According to r²SCAN+U, V2Sc2O7 (space group No. 227) has a net spin moment of 0.18 μ_B/atom.